Simulation summary

formula  symmetry  case  method  V/N [A^3/atom]
intermetallic KLiPt4Al8  #166  -  DFT-r2SCAN  18.4
intermetallic La7Au3  #186  -  DFT-r2SCAN  32.5
Fe8SiO28P7  #1  -  r²SCAN+U  11.1
Hg3Os4Zr3Hf3H  #44  spin-restricted  DFT-r2SCAN  18.1